When RaCoN3(010) (C2/m) (4.5 Å film) is calculated with HSE06, the calculated band gap Eg is 0.95 eV.
We ran MVS on PbGa2O4 (Fd-3m) and found that its calculated band gap Eg is 2.36 eV.
When Ni3AuC (R-3m) is calculated with PBEsol, the calculated band gap Eg is 0.00 eV.
We ran HSE06+D3 on AsPN2F4 (Cm) and found that its calculated band gap Eg is 5.99 eV.
When a free-standing 2D crystal of HfTeHI (R3m) (2 layers) is calculated with TASK, the calculated band gap Eg is 1.22 eV.
We ran HSE06 on the (11-20) surface of InGa3AsSb3 (R3m) (6.5 Å film) and found that its calculated band gap Eg is 0.67 eV.
When Cs2OsCl6 (Fm-3m) is calculated with HSE06 (remark: doubtful: the run may have ended in a false, metastable or unconverged electronic or spin state), the calculated band gap Eg is 0.00 eV.
We ran HSE06 on Sc4Ta2B3C (P1) and found that its calculated band gap Eg is 0.00 eV.
We ran HISS on the (001) surface of Ti2TaGe6 (C222) (6.7 Å film) and found that its calculated band gap Eg is 0.00 eV.
We ran r2SCAN on Y2Ir3Ga(10-10) (P63/mmc) (4.7 Å film) and found that its calculated band gap Eg is 0.00 eV.
When Ti5Co3Al2(110) (P4/mmm) (8.1 Å film) is calculated with r2SCAN (remark: doubtful), the calculated band gap Eg is 0.00 eV.
We ran HSE06 on Cd5ZnS2Se4 (P31m) and found that its calculated band gap Eg is 1.88 eV.